Calculated properties

## the first transition state in the aqueous cleavage of the Si-Si bond of SiH2(OH)-SiH2CH3 (a cluster model of carbon-doped silicon) by HF2⁻, 3 further explicit waters, etchant at 1 mol/L, associative path; at this point: Si-F forms
B3LYP-D4/C-PCM results
Si–Si distance to the leaving group: 2.340 angstrom
modulus of the imaginary frequency ω$_{i}$: 54 cm-1
incipient Si–F bond length: 2.443 angstrom
∠(forming bond, bond to LG): 77 °

## wz-ZnO alloyed with Se at an anion fraction of 2.08%, σ = 0, Zn$_{48}$O$_{47}$Se supercell
DFT-PBEsol results
remark: not checked against measurements; the gap is narrow, which makes responses unsure
open-circuit longitudinal sound velocity along the c axis: 6.30 km s⁻¹

## Zr solute at the Cu(111)∥BLG coincidence-lattice interface, most stable interstitial site, one solute atom per 0.66 nm², matched at 12:13 surface cells, rotated by 16.1°, graphene strained by -1.5% and -1.5%
r²SCAN+rVV10 results
remark: not checked against measurements; an idealized interface, with no sites tried inside the graphene
energy of the segregated solute minus that of the solute on a substitutional site in bulk Cu: 0.71 eV

## 3C-carborundum [#216], Er$_{Si}$
DFT-r2SCAN results
closest erbium–carbon distance, charge state +1: 2.19 angstrom
off-center displacement of Er (charge state +1): 0.15 angstrom
closest erbium–carbon distance, charge state 0: 2.18 angstrom
off-center displacement of Er (charge state 0): 0.16 angstrom

## InGaZnO4 [P2/m], Al on Ga's site next to a vacancy of O, Ga and Zn ordered in rows, charge +2, C1 symmetry, local vibrational mode: the 3rd highest of 4, mostly of atoms other than the defect's Al
PBEsol at r²SCAN's lattice results
remark: its lab check passed, but had no case like this; the structure may be metastable in r2SCAN; may lie within the host's longitudinal optical band
ν$_{harm}$: 710 cm-1

## the gas-phase ion-pair formation e⁻ + InHCl2 → InCl2⁺ + H⁻ + e⁻
PBE0-D3(BJ)//ωB97X-D3(BJ) results
remark: not checked against measurements
thermochemical reaction threshold ΔE(0 K): 10.27 eV

## amorphous In-Zn oxide (In:Zn = 2:1), O atom (bonded to 5 In; 3.56 Å from the defect) at interstitial H (charge +1; as a hydroxyl; nearest metals Zn at 2.3 Å, In at 2.6 Å, In at 2.6 Å, Zn at 2.6 Å and In at 2.9 Å)
DFT-r2SCAN results
remark: not checked against measurements; a learned potential made the glass; without the cell's charged background, about 0.2 eV higher per unit of positive charge; with the core hole its sign may differ
O 1s binding energy shift in the initial-state approximation, relative to the O mean in the pristine film: -0.13 eV
initial-state oxygen 1s core-electron binding energy minus that of the same atom without the defect: -0.09 eV

## the gas-phase reaction CH4 → CH3 + H
a collision-limit estimate on r²SCAN-D4//PBE0-D3(BJ) with Lindemann falloff results
remark: not checked against measurements
log10 of the upper limit to the rate constant in s⁻¹ at 300 °C in 100 Pa of N$_{2}$: -25.2

## aqueous [VOCl(OH)2(H2O)]⁻, trigonal bipyramidal, doublet
B3LYP-D4/C-PCM with 12 explicit outer waters results
mean distance from vanadium to the coordinated chlorine atoms: 2.412 angstrom
average V=O bond length: 1.624 angstrom
average V–O(hydroxide) bond length: 1.899 angstrom
mean V–O(water) bond distance: 2.059 angstrom
number of hydrogen bonds accepted from the solute by outer-shell water molecules: 3
number of H-bonds accepted by the solute from the outer waters: 7

## pristine Mo(110), C atom (in C8H13Pt; bonded to H and 2 C, and to 3 Mo of the surface; one of 2 alike) of the adsorbed product of the step Pt(MeCp)Me3 → Pt(MeCp)Me2* + Me*, θ = 0.89 nm⁻²
r²SCAN ΔSCF on r²SCAN+rVV10 geometries results
remark: its lab check passed, but had no case like this; the product may have lower forms
C 1s core-level binding energy relative to E$_{F}$ (calibrated against one experimental peak): 284.28 eV

## amorphous multicomponent oxide with In, Ga and Zn cations in a mole ratio of 1:3:2, Ga atom (bonded to 4 O; 3.89 Å from the defect) at interstitial H (charge -1; as a hydroxyl; nearest metals Zn at 2.5 Å, In at 2.7 Å, Ga at 2.8 Å, In at 2.8 Å and In at 3.0 Å)
LAK on r²SCAN geometries results
remark: such values missed their lab check; a learned potential made the glass; metals trap two of the electrons, and in HSE06 such forms are almost never as stable as charge +1; includes a lasting rearrangement of the glass
C_Q(⁷¹Ga): -14.1 MHz

## amorphous Ta$_{2}$O$_{5}$ with 4.7×10¹⁴ OH/cm², MoO2Cl2 adsorbed on a full inhibitor layer of bis(dimethylamino)dimethylsilane (bound by SiMe2(NMe2)2 + H* → SiC4H12N* + C2H7N; 3.1 per nm²), 1.27 nm² surface unit cell, gas-phase pressure of 10 Pa
transition-state theory on rev-vdW-DF2//r²SCAN+rVV10 results
remark: not checked against measurements; one patch of a glass that a learned potential made; the slab has a lower form; with estimated vibrations
common logarithm of the fraction of sites occupied by the intact molecule at equilibrium at 400 °C, disregarding reactions: -8.7